DFT results

At the PBEsol level, LaIrGaN (space group P4/nmm) shows an incompressibility of 144 GPa.

According to PBEsol, tetragonal HfO2 (under 2.5 GPa) has an incompressibility of 221 GPa. As measured, HfO2 (PbCl2 type, Pnma) at ambient pressure has a bulk modulus of 340 GPa.

According to MACE-MPA-0 (machine-learned potential), GdIr3Pt2 (space group P6/mmm) has an incompressibility of 214 GPa.

At the HISS level, Fr2PbCl4 (space group I4/mmm) shows an incompressibility of 18 GPa.